First-principles data

Crystal	Space group	System	Functional	Remark	Result
trigonal Mg2BeZn3Te6	#156	-	HSE06 hybrid DFT	-	computed smallest direct gap 2.465 eV
monoclinic ordered Zn0.5Cd0.5S0.5Se0.5	#8	(001)-plane biaxial strain: +1%	r2SCAN meta-GGA	-	strain energy Es 1.248 meV/atom; average in-plane normal stress (+ tensile, − compressive) 0.825 GPa
Hf3Nb5Ru4	I4/mmm	-	HISS	-	computed band gap Eg 0.00 eV
GeSi4	I-4m2	-	GFN1-xTB (tight binding)	without LO-TO splitting	ω_max(Γ) 439 cm⁻¹
BaHBrCl	Pm	at 4 GPa	DFT (PBEsol)	-	average volume per atom 23.3 A^3/atom
trigonal B6P2AsSb3	#156	-	HSE06 hybrid DFT	-	effective mass of electrons 0.37 m_e
Tl2SnPbS3	Cm	-	r2SCAN meta-GGA	-	average volume per atom 28.2 A^3/atom
tetragonal CaSiN2 (calcium silicon nitride)	#122	-	DFT (PBEsol)	-	formation enthalpy -1.39 eV atom⁻¹
tetragonal Nb3Ni2	#139	-	r2SCAN-L	-	computed band gap Eg 0.00 eV
tetragonal ScRuCo2C	#123	-	PET-OMat-S (machine-learned potential)	-	shear modulus (VRH average) 109.4 GPa; Young's modulus (Voigt–Reuss–Hill average) 278.6 GPa; elastic modulus C11 345.9 GPa; elastic modulus C12 127.0 GPa; elastic modulus C13 115.4 GPa; elastic modulus C33 449.9 GPa
hexagonal LaHf3	#187	-	r2SCAN meta-GGA	-	resistivity–mean free path product in the basal plane 14.47 10⁻¹⁶ Ω m²; ρλ along the c-axis 23.28 10⁻¹⁶ Ω m²
cubic Zr6PtPd	#200	-	HISS	-	electronic DOS in a window of about ±0.2 eV centered on the Fermi energy 0.660 states/eV per atom